monoclinic Al2As2Ga2PSb (P2) by r²SCAN → calculated band gap 0.83 eV
triclinic ClITe (P1) by LDA → calculated band gap 0.71 eV